Calculated properties

According to PET-MAD-S 1.6 (machine-learned potential), luzonite-type In₃GaAs₄ [P4̄3m] has a ΔEf of -0.38 eV/atom.
At the DFT (PBE) level, In₂GaAs₃ [Cc] shows a ΔEf of -0.26 eV/atom.
At the PET-OMat-S (machine-learned potential) level, Fe₂PtNi [Pmmm] shows a ΔEf of -0.14 eV/atom.
According to DFT (PBEsol), Sn₂Pb₃Ge₅ [R3m] has a ΔEf of 0.19 eV/atom.